HfS₂ (space group I4₁/amd)
functional: PET-MAD-S 1.6 (machine-learned potential)
structural energy difference relative to the P42/nmc form: -168.5 meV atom⁻¹

ZrSe₂ (space group P2₁/c)
functional: GFN1-xTB (tight binding)
structural energy difference relative to the P42/nmc form: -78.17 meV atom⁻¹

ZrS₂ (space group Pca2₁)
functional: rSCAN
remark: doubtful: it includes the strain energy of another functional's geometry
structural energy difference relative to the P42/nmc form: -132.1 meV atom⁻¹

fluorite TiO₂ (space group Fm-3m)
functional: revPBE
remark: doubtful: it includes the strain energy of another functional's geometry
structural energy difference relative to the P42/nmc form: 174.1 meV atom⁻¹